Computed values

tetragonal Zn2CdMgSe4 (I-42m, #121), Cu_i center / r2SCAN+rVV10 (remark: may include the filling of a band) / binding energy of one added Cu atom: -2.45 eV
Ba2Sc2O5 (Pbam), interstitial Cu / r²SCAN / binding energy of one added Cu atom: -2.85 eV / volume that one added Cu atom takes up: 11.6 Å³ / change of the cell's net moment with one Cu atom added: 1 μB
orthorhombic Nb2TaB4 (Immm, #71), Cu_i center / r²SCAN / binding energy of one added Cu atom: -8.36 eV / volume that one added Cu atom takes up: 19.2 Å³ / change of the cell's net moment with one Cu atom added: 0.00 μB
AlHf2N MAX phase, Cu_i center / r²SCAN / binding energy of one added Cu atom: 0.13 eV / volume that one added Cu atom takes up: 6.6 Å³ / change of the cell's net moment with one Cu atom added: 0.00 μB
Gd2W4O15 (P21/c), interstitial Cu / r²SCAN / binding energy of one added Cu atom: -2.23 eV / volume that one added Cu atom takes up: 2.0 Å³ / change of the cell's net moment with one Cu atom added: 1 μB
tetragonal In3AgP2Te2 (P-4m2, #115), Cu_i center / r2SCAN+rVV10 (remark: with one Ag atom pushed out of its site, may include the filling of a band, with the framework broken) / binding energy of one added Cu atom: -1.29 eV
CoP3 (Im-3), interstitial Cu / r²SCAN / binding energy of one added Cu atom: -2.06 eV / volume that one added Cu atom takes up: 4.0 Å³ / change of the cell's net moment with one Cu atom added: 0.80 μB
cubic ordered InAs0.75P0.25 (P-43m, #215), Cu_i center / r2SCAN+rVV10 (remark: may include the filling of a band) / binding energy of one added Cu atom: -1.83 eV
monoclinic Zr5N6 (C2/m, #12), Cu_i center / r²SCAN (remark: with the framework broken) / binding energy of one added Cu atom: -0.38 eV
monoclinic Ti5N2 (C2/c, #15), Cu_i center / r²SCAN / binding energy of one added Cu atom: -1.97 eV / volume that one added Cu atom takes up: 14.2 Å³ / change of the cell's net moment with one Cu atom added: 0.00 μB
fluorite-type CoSi2 (Fm-3m), interstitial Cu / r²SCAN (remark: with one Co atom pushed out of its site, with the framework broken) / binding energy of one added Cu atom: -0.72 eV
orthorhombic InTmSr2Se5 (Cmc21, #36), Cu_i center / r2SCAN+rVV10 (remark: 4f moments left out) / binding energy of one added Cu atom: -1.76 eV / volume that one added Cu atom takes up: 15.7 Å³ / change of the cell's net moment with one Cu atom added: 0.00 μB